HSE06 ΔSCF on r2SCAN+rVV10 geometries predicts that a surface Mg atom (bonded to 5 O, and to N of the adsorbate; 0.1 Å above the adsorbate-free surface's top heavy atom; one of 3 alike) beside intact adsorbed Hf(NEtMe)4 on clean MgO(100) surface (surface concentration Γ = 0.71 nm⁻²) (remark: its lab check passed, but had no case like this) has a core-level Mg 2p3/2 binding-energy shift (relative to the substrate's own line) of 0.51 eV.